Q: What does harmonic transition-state theory on rev-vdW-DF2 give for the surface reaction SiCl3N(CH3)2_ads → N(CH3)2_ads + SiCl3_ads on C54 TiSi2(111), Si termination (remark: this method missed its lab check on barriers; only an estimate, as no saddle converged)?
A: The log10(kf/s⁻¹) at 200 °C is -1.1, the log10(kf/s⁻¹) at 300 °C is 1.2, the log10(kf/s⁻¹) at 400 °C is 2.8, the base-10 logarithm of the per-site reverse rate constant in s⁻¹ at 300 °C and unit coverages is -3.3 and the log10 of the probability of reaction per surface impingement from the gas at 300 °C is -11.0.